We ran ωB97M-V/SMD//B3LYP-D4 on the second transition state in the aqueous cleavage of the Si-C bond of Si(OSiH3)2(OH)-CH3 (a cluster model of a low-k organosilicate) by HF with H3O⁺ (3 further explicit waters, etchant at 1 mol/L, its parts already together, associative path; at this point: Si-C breaks and 2 H transfers) and found that its Wiberg index of the scissile Si–C bond to the leaving group is 0.47, its IAO atomic charge at the Si centre is 1.89 e and its partial charge on the leaving carbon from intrinsic atomic orbital analysis is -0.88 e.